Computed values

Formula	Case	Method	Remark	Result
hydroxylated α-Al2O3(0001) (15.3 bridging OH/nm²)	surface O atom (bonded to H and 2 Al, and to Hf of the adsorbate; donating 2 H bonds to O; level with the adsorbate-free surface's top heavy atom) beside the adsorbed product of the step O-Hf(NEtMe)3* + H2O → O-Hf(NEtMe)2(OH)* + HNEtMe (earlier: Hf(NEtMe)4 binds at O-H and loses NEtMe as HNEtMe), coverage 0.73 per nm²	r2SCAN+rVV10	the product may have lower forms	O–H bond length 0.98 angstrom; smallest bonded O–Al distance 1.83 angstrom; maximum O–Al bond length 2.04 angstrom; d(O–Hf_ads) 2.34 angstrom; closest H···O contact among donated hydrogen bonds 2.02 angstrom
dehydrated amorphous SiO2 surface exposing strained silicon atoms and bearing 1.4 free OH groups per square nanometer	O atom (bonded to H and C, and to Si of the surface) of intact adsorbed EtOH, coverage 0.69 per nm²	r2SCAN+rVV10	one small patch, and a learned potential made the glass; the surface is metastable, as it has a lower form	O–H bond length 0.97 angstrom; O–C bond length 1.48 angstrom; O–Si(surf) bond length 1.83 angstrom; vertical offset Δz from the highest non-H atom of the pre-adsorption surface 0.2 angstrom
hydroxylated (-111) face of monoclinic-phase HfO2 bearing 2.3 terminal and 2.3 bridging OH groups per square nanometer	surface O atom (bonded to H and Hf, and to Si of the adsorbate; donating an H bond to Cl; 0.1 Å above the adsorbate-free surface's top heavy atom) beside reacted SiH3Cl (split into SiH3 (on Hf and O) and Cl (on Hf)), coverage 0.76 per nm²	r2SCAN+rVV10	other products may be lower	O–H bond length 0.99 angstrom; O–Hf bond length 2.18 angstrom; d(O–Si_ads) 1.73 angstrom; r(H···Cl) as hydrogen-bond donor 2.13 angstrom
a-InGaZnO4 with OH coverage of 6.9 nm⁻²	surface O atom (bonded to H and Ga, and to W of the adsorbate; donating an H bond to O; 1.4 Å below the adsorbate-free surface's top heavy atom) beside the adsorbed product of the step O-H* + WF6 → O-WF5* + HF, coverage 0.86 per nm²	r2SCAN+rVV10	one small patch, and a learned potential made the glass; the surface is metastable, as it has a lower form; the product may have lower forms	O–H bond length 0.97 angstrom; O–Ga bond length 1.97 angstrom; d(O–W_ads) 2.05 angstrom; r(H···O) as hydrogen-bond donor 2.25 angstrom